r2SCAN meta-GGA predicts that Au9Pt3Sr [C2/m] has a free-carrier plasma frequency of 4.14 eV, a r.m.s. Fermi speed of 6.14 ×10⁵ m/s, a product of electrical resistivity ρ and carrier mean free path λ of 19.4 ×10⁻¹⁶ Ω m², a smallest intraband plasma frequency of 3.61 eV, a highest plasma frequency ωp in any direction of 4.52 eV and a product of resistivity and electron mean free path along the most favourable axis of 16.8 ×10⁻¹⁶ Ω m².